Mg$_{3}$GeO$_{4}$ (space group Cm) by rev-vdW-DF2 => energy of formation -2.40 eV per atom
BaAu$_{2}$ (space group P6/mmm) by PET-OMat-S (machine-learned potential) => energy of formation -0.76 eV per atom
KMnHf$_{2}$F$_{11}$ (space group P-1) by PBE+U => energy of formation -3.83 eV per atom
InAl$_{3}$As$_{4}$ (space group Amm2) by PBEsol => energy of formation -0.36 eV per atom
InLiO (space group C2/m) by SevenNet-0 (machine-learned potential) => energy of formation -1.13 eV per atom
HfTi$_{3}$ (space group P-6m2) by LDA => energy of formation 0.04 eV per atom
BaAg$_{2}$O$_{2}$ (space group I4$_{1}$/amd) by r2SCAN => energy of formation -1.28 eV per atom
Ni$_{2}$Ge$_{3}$ (space group P-3m1) by r2SCAN (remark: doubtful: it includes the strain energy of another functional's geometry) => energy of formation 0.02 eV per atom
TiSnS$_{3}$Se (space group P3m1) by rVV10 => energy of formation -0.86 eV per atom
TiPtSe$_{4}$ (space group P2/m) by PBE (remark: doubtful: it includes the strain energy of another functional's geometry) => energy of formation -0.66 eV per atom
Ba$_{2}$Ge$_{2}$S$_{3}$Se$_{3}$ (space group C2/m) by SCAN (remark: doubtful: it includes the strain energy of another functional's geometry) => energy of formation -0.94 eV per atom
Pb$_{2}$ZrTiO$_{6}$ (space group Amm2) by revTPSS (remark: doubtful: it includes the strain energy of another functional's geometry) => energy of formation -2.39 eV per atom